With ωB97M-V/SMD//B3LYP-D4 with no outer waters, we obtain for [Zn(CN)(H2O)5]+ (solvent: water) (octahedral, singlet, ligand bound by 1 C; ligand, in any protonation state: cyanide) an intrinsic atomic orbital charge on Zn of 1.53 e, an intrinsic atomic orbital charge on the CN ligand of -0.82 e, a mean intrinsic atomic orbital charge per water ligand of 0.06 e and an intrinsic atomic orbital charge on the most positive H of 0.432 e.
Calculations on a Cl atom (bonded to Si of the surface; one of 3 alike) of reacted InCl3 (split into In (on Ni) and 3 × Cl (on Si)) on bare NiSi(010), in the setting Pnma, whose b is the shortest axis (coverage 0.89 per nm²) with PBEsol ΔSCF on r2SCAN+rVV10 geometries (remark: not checked against measurements; the thin slab distorts; the surface is metastable, as it has a lower form; other products may be lower) yield a core-level Cl 2p3/2 binding-energy shift (relative to Cl bonded to In in gaseous InCl3, after adding the adsorbate-free surface's work function) of -2.35 eV.